Computed values

formula	space group	method	volume [Å^3/atom]
2H-WTe2	-	rev-vdW-DF2	26
SnTi2MoS8	P3m1, No. 156	PBE+D3(BJ)	19
Ti4ZnGeC2	P-6m2	PET-OMat-S (machine-learned potential)	14
InAl2P3	P3m1, No. 156	RPBE	23
NaCr2S4	P2/m, No. 10	GGA-PBE	20
Na14Ni2O9	P-3	PBE+U	14
Hg2Sn2S3Te	Pmmm	GGA-PBE	25
PbAl2HfO6	P4/mmm, No. 123	GGA-PBE	10